DFT results

tetragonal barium bismuth oxide (Ba₄Bi₂O) [I4mm, #107] by GGA-PBEsol -> calculated band gap 0.49 eV